Calculations on Co<sub>2</sub>ScTa (space group P4/mmm) with r2SCAN yield a logarithmic volume derivative of the magnetic moment of 1.19 and a B of 148 GPa.